{"compound": "IrCo5", "space_group": "Amm2", "system": "at 3 GPa", "method": "GGA-PBE", "longest distance from Ir to its first shell of neighbours [Å]": 2.581, "change in volume [%]": -1.325}
{"compound": "Ru3Ir5", "space_group": "#38", "system": "+1.2% biaxial strain parallel to (001)", "method": "r²SCAN", "longest distance from Ir to its first shell of neighbours [Å]": 2.770, "strain normal to the (001) plane [%]": -0.827}
{"compound": "TiIrO4", "space_group": "Cmmm", "system": "+1.5% uniaxial strain along [001]", "method": "GGA-PBEsol", "longest distance from Ir to its first shell of neighbours [Å]": 1.984, "mean transverse strain [%]": -0.510}
{"compound": "RhIrO4", "space_group": "Cmmm", "system": "at 4 GPa", "method": "GGA-PBEsol", "longest distance from Ir to its first shell of neighbours [Å]": 1.965, "change in volume [%]": -1.407}
{"compound": "WRuIrCo", "space_group": "Pmmm", "system": "-1.5% uniaxial strain along [100]", "method": "GGA-PBEsol", "longest distance from Ir to its first shell of neighbours [Å]": 2.684, "mean transverse strain [%]": 0.521}
{"compound": "IrPtGe2", "space_group": "#31", "system": "-0.8% biaxial strain parallel to (001)", "method": "r²SCAN", "longest distance from Ir to its first shell of neighbours [Å]": 3.130, "strain normal to the (001) plane [%]": 0.837}
{"compound": "IrPtNi2Si4", "space_group": "Pm", "system": "+1% uniaxial strain along [001]", "method": "r²SCAN", "longest distance from Ir to its first shell of neighbours [Å]": 2.861, "mean transverse strain [%]": -0.299}
{"compound": "MnIr3", "space_group": "#63", "system": "+2% biaxial strain parallel to (001)", "method": "GGA-PBEsol", "longest distance from Ir to its first shell of neighbours [Å]": 2.803, "strain normal to the (001) plane [%]": -1.219}
{"compound": "PtSn4-type IrSn4", "system": "-0.75% biaxial strain parallel to (001)", "method": "r²SCAN", "longest distance from Ir to its first shell of neighbours [Å]": 2.763, "strain normal to the (001) plane [%]": 0.607}
{"compound": "IrCuAl2", "space_group": "#67", "system": "+2.4% biaxial strain parallel to (010)", "method": "GGA-PBEsol", "longest distance from Ir to its first shell of neighbours [Å]": 3.245, "strain normal to the (010) plane [%]": -1.472}
{"compound": "Ir2PtNiSi4", "space_group": "Amm2", "system": "-1.2% biaxial strain in the (010) plane", "method": "GGA-PBEsol", "longest distance from Ir to its first shell of neighbours [Å]": 2.505, "strain normal to the (010) plane [%]": 1.755}
{"compound": "La2Ir2Ga3Sb3", "space_group": "#8", "system": "+1% biaxial strain parallel to (001)", "method": "GGA-PBE", "longest distance from Ir to its first shell of neighbours [Å]": 2.609, "strain normal to the (001) plane [%]": -1.024}
{"compound": "IrNi2Au", "space_group": "Pmmm", "system": "at 4.5 GPa", "method": "GGA-PBE", "longest distance from Ir to its first shell of neighbours [Å]": 2.769, "change in volume [%]": -2.163}
{"compound": "IrIn2", "space_group": "#70", "system": "+1.6% biaxial strain parallel to (010)", "method": "GGA-PBE", "longest distance from Ir to its first shell of neighbours [Å]": 2.892, "strain normal to the (010) plane [%]": -1.453}
{"compound": "IrAgCuIn", "space_group": "#47", "system": "-0.75% biaxial strain parallel to (001)", "method": "r²SCAN", "longest distance from Ir to its first shell of neighbours [Å]": 2.867, "strain normal to the (001) plane [%]": 0.834}
{"compound": "WIrO4", "space_group": "#65", "system": "uniaxially strained by -0.8% along [010]", "method": "LDA", "longest distance from Ir to its first shell of neighbours [Å]": 1.998, "mean transverse strain [%]": 0.172}
{"compound": "Ti3IrSi4", "space_group": "#6", "system": "-0.5% biaxial strain parallel to (001)", "method": "r²SCAN", "longest distance from Ir to its first shell of neighbours [Å]": 2.648, "strain normal to the (001) plane [%]": 0.620}
{"compound": "IrNiGe2", "space_group": "#31", "system": "-0.5% biaxial strain parallel to (001)", "method": "GGA-PBE", "longest distance from Ir to its first shell of neighbours [Å]": 3.063, "strain normal to the (001) plane [%]": 0.597}
{"compound": "IrMoO5", "space_group": "#38", "system": "+1.2% biaxial strain parallel to (001)", "method": "r²SCAN", "longest distance from Ir to its first shell of neighbours [Å]": 2.053, "strain normal to the (001) plane [%]": -0.465}
{"compound": "TiPtIr2Si4", "space_group": "#6", "system": "uniaxially strained by -1.5% along [001]", "method": "GGA-PBEsol", "longest distance from Ir to its first shell of neighbours [Å]": 3.007, "mean transverse strain [%]": 0.586}
{"compound": "Ir2Ni6GeSi7", "space_group": "#6", "system": "-1% biaxial strain parallel to (001)", "method": "r²SCAN", "longest distance from Ir to its first shell of neighbours [Å]": 2.907, "strain normal to the (001) plane [%]": 1.042}
{"compound": "Ti2IrNiSi2", "space_group": "#31", "system": "+1.5% biaxial strain parallel to (100)", "method": "r²SCAN", "longest distance from Ir to its first shell of neighbours [Å]": 2.419, "strain normal to the (100) plane [%]": -1.533}
{"compound": "Ir3Te5Se", "space_group": "Cm", "system": "+1.6% biaxial strain in the (010) plane", "method": "GGA-PBE", "longest distance from Ir to its first shell of neighbours [Å]": 2.772, "strain normal to the (010) plane [%]": -1.000}
{"compound": "IrMn", "space_group": "#12", "system": "-0.75% biaxial strain parallel to (001)", "method": "GGA-PBEsol", "longest distance from Ir to its first shell of neighbours [Å]": 2.663, "strain normal to the (001) plane [%]": 0.282}
{"compound": "Ru2IrNi", "space_group": "#25", "system": "uniaxially strained by +1.5% along [100]", "method": "GGA-PBEsol", "longest distance from Ir to its first shell of neighbours [Å]": 2.724, "mean transverse strain [%]": -0.420}
{"compound": "Ru4IrNi3", "space_group": "#42", "system": "-1% biaxial strain parallel to (010)", "method": "GGA-PBEsol", "longest distance from Ir to its first shell of neighbours [Å]": 2.631, "strain normal to the (010) plane [%]": 0.823}
{"compound": "IrGe", "space_group": "#62", "method": "r²SCAN", "longest distance from Ir to its first shell of neighbours [Å]": 3.186}
{"compound": "IrCu3", "space_group": "#65", "system": "at 4 gigapascals", "method": "r²SCAN", "longest distance from Ir to its first shell of neighbours [Å]": 2.669, "change in volume [%]": -1.922}
{"compound": "orthorhombic IrSi", "method": "GGA-PBE", "longest distance from Ir to its first shell of neighbours [Å]": 2.565}
{"compound": "Mn2IrPd", "space_group": "#12", "system": "+1% biaxial strain parallel to (001)", "method": "GGA-PBEsol", "longest distance from Ir to its first shell of neighbours [Å]": 2.789, "strain normal to the (001) plane [%]": -0.757}
{"compound": "W2IrPt", "space_group": "#25", "system": "uniaxially strained by +1% along [010]", "method": "r²SCAN", "longest distance from Ir to its first shell of neighbours [Å]": 2.815, "mean transverse strain [%]": -0.241}
{"compound": "TiIr3O8", "space_group": "C2/m", "system": "at 2.5 GPa", "method": "GGA-PBEsol", "longest distance from Ir to its first shell of neighbours [Å]": 2.006, "change in volume [%]": -0.894}